DFT results

* NbTiHfN3 [No. 156]: r2SCAN density of states within about 0.2 eV of the Fermi level 0.361 states/eV per atom
* KInP2S7 [C2], -2.25% biaxial strain in the (001) plane: PBEsol (remark: doubtful) shortest distance from K to its first shell of neighbours 3.299 Å, longest distance from K to its first shell of neighbours 3.492 Å
* lithium orthotitanate [No. 63], [001]–[010] shear strain: +2.25%: HSE06 calculated smallest direct gap 6.515 eV
* Zn6SSe3Te2 [No. 156]: PET-OMat-S (machine-learned potential) lowest optical phonon at the zone centre (negative if imaginary) 27.78 cm⁻¹